First-principles data

Ga3AlP2As2 in No. 42, biaxially strained by +1.5% in the (100) plane by PBEsol+D3 => cell volume per atom 22 Å³/atom